{"compound": "orthorhombic Cu3O5Sr2", "space_group": "Cmmm", "method": "r2SCAN+U", "net magnetic moment [μB per atom]": 0.00}
{"compound": "triclinic HfN16Ti7Zn8", "space_group": "P1", "method": "r2SCANh", "net magnetic moment [μB per atom]": 0.00}
{"compound": "monoclinic AlGa2InO6", "space_group": "C2/c", "method": "r2SCAN, of the electrons alone, at long wavelengths", "refractive index": 1.911, "birefringence": 0.046}
{"compound": "triclinic F48Ga7MnRh8", "space_group": "P-1", "method": "r2SCAN0", "theoretical band gap [eV]": 3.93}
{"compound": "orthorhombic Cd2PdSr (130)", "space_group": "Cmcm", "method": "r2SCAN meta-GGA", "surface energy [J/m²]": 0.75}
{"compound": "CdIn4P4Se", "space_group": "R3m", "system": "neutral Se vacancy", "method": "r2SCAN+rVV10", "change of the net moment by a vacancy [μB]": 0.00}
{"compound": "Cd4TeSe3", "space_group": "I-42m", "method": "r2SCAN+rVV10", "volume [Å³ per atom]": 29.9}
{"compound": "orthorhombic Ga2LuPd", "space_group": "Cmcm", "method": "r2SCAN+rVV10", "elongation of the equilibrium shape": 1.03, "flatness of the equilibrium shape": 1.05, "share of the equilibrium shape on its main form of face [%]": 31, "mean surface energy of the equilibrium shape [J/m²]": 1.661, "formation energy of a 5 nm particle [eV per atom]": -0.606, "sphericity of the equilibrium shape": 0.96}
{"compound": "monoclinic C2K2O4", "space_group": "P2_1/c", "method": "r2SCAN+rVV10", "density [g/cm³]": 2.50, "cohesive energy [eV/atom]": 5.28}
{"compound": "YIG (Fe5O12Y3)", "system": "(110) surface", "method": "r2SCAN+U", "surface energy [J/m²]": 1.86}
{"compound": "tetragonal Ag2BaO2", "space_group": "I4_1/amd", "method": "r2SCAN meta-GGA", "volume [Å³ per atom]": 18.6}
{"compound": "rhombohedral CdGa4SSb4", "space_group": "R3m", "method": "HSE06 hybrid DFT", "theoretical band gap [eV]": 0.71}
{"compound": "NiGeTeO6", "space_group": "P42nm", "method": "r2SCAN+U", "theoretical band gap [eV]": 1.73}
{"compound": "orthorhombic Si4Y3", "space_group": "Immm", "system": "no spin", "method": "r2SCAN meta-GGA", "density [g/cm³]": 4.39, "cohesive energy [eV/atom]": 5.23, "states at Fermi level [per eV per atom]": 0.302}
{"compound": "monoclinic C3La2N6", "space_group": "C2/m", "method": "r2SCAN meta-GGA", "electronic permittivity by r2SCAN": 4.23}
{"compound": "tetragonal K2SiTe4Zn", "space_group": "I-42m", "method": "derived from HSE06, and from the study of doping limits (r2SCAN+rVV10, against HSE06's band edges)", "span between the two doping limits [eV]": 1.16}
{"compound": "orthorhombic BaGePd2", "space_group": "Pnma", "method": "r2SCAN meta-GGA", "shear modulus [GPa]": 24, "Young's modulus [GPa]": 65}
{"compound": "monoclinic Mo2Sc5", "space_group": "C2/m", "method": "r2SCAN meta-GGA", "formation energy [eV per atom]": 0.20}
{"compound": "hexagonal CuPrSn", "space_group": "P6_3mc", "method": "r2SCAN meta-GGA", "density [g/cm³]": 7.53, "energy above competing phases [meV/atom]": -40, "states at Fermi level [per eV per atom]": 0.17}
{"compound": "orthorhombic GeV5", "space_group": "Cmmm", "method": "DFT (PBEsol)", "theoretical band gap [eV]": 0.00}
{"compound": "rhombohedral AlHf2Os3 (0001)", "space_group": "R-3m", "method": "r2SCAN meta-GGA", "adsorption energy of H by r2SCAN [eV]": -0.65, "adsorption energy of S by r2SCAN [eV]": -2.43, "adsorption energy of H less that of S by r2SCAN [eV]": 1.78}
{"compound": "tetragonal CuGe3La2Ni4", "space_group": "P-4m2", "method": "r2SCAN meta-GGA", "net magnetic moment [μB per atom]": 0.00}
{"compound": "monoclinic Ba2O4V", "space_group": "P2_1/c", "method": "r2SCAN+U", "theoretical least direct gap [eV]": 1.06, "theoretical band gap with spin-orbit coupling [eV]": 1.02}
{"compound": "monoclinic Co2Nd5O12", "space_group": "C2/m", "method": "r2SCAN meta-GGA", "elongation of the equilibrium shape": 1.1, "flatness of the equilibrium shape": 1.08, "share of the equilibrium shape on its main form of face [%]": 48, "mean surface energy of the equilibrium shape [J/m²]": 0.85, "formation energy of a 5 nm particle [eV per atom]": -2.671, "sphericity of the equilibrium shape": 0.86}
{"compound": "rocksalt BaTe", "system": "no spin", "method": "r2SCAN meta-GGA", "density [g/cm³]": 4.99, "cohesive energy [eV/atom]": 4.27, "measured": "BaTe (Fm-3m): density 5.13 g/cm³ (298 K), cohesive energy 707 kJ/mol (heats of formation)"}
{"compound": "SrIn2O4", "space_group": "Pnma", "method": "r2SCAN meta-GGA", "electronic permittivity by r2SCAN": 4.18}
{"compound": "rhombohedral Co6Fe", "space_group": "R-3", "method": "revTPSS", "net magnetic moment [μB per atom]": 1.81}
{"compound": "Ga4As3P", "space_group": "P-43m", "method": "r2SCAN meta-GGA", "binding energy of a hydrogen-like donor [meV]": 5.7, "orbital radius of a hydrogen-like donor [Å]": 97.2, "static permittivity that screens a point charge": 12.9}
{"compound": "trigonal Cl6HfZn", "space_group": "P-31c", "method": "r2SCAN+rVV10", "bulk modulus [GPa]": 18}
{"compound": "orthorhombic MgO3Zn2", "space_group": "Cmc2_1", "method": "r2SCAN+rVV10", "density [g/cm³]": 4.78, "energy above competing phases [meV/atom]": 41, "cohesive energy [eV/atom]": 4.35}
{"compound": "hexagonal GeN3Ti4", "space_group": "P6_3/mmc", "method": "r2SCAN meta-GGA", "net magnetic moment [μB per atom]": 0.00}
{"compound": "orthorhombic GeMn2Ni5 (010)", "space_group": "Pbam", "method": "r2SCAN meta-GGA", "surface energy [J/m²]": 1.94}